compound & space group & method & remark & mixing enthalpy with respect to Pbam Ta2O5 and Pbam Nb2O5 [meV atom⁻¹] \\
\hline
Nb1 O10 Ta3 & Pm & revPBE & doubtful: it includes the strain energy of another functional's geometry & 0.856 \\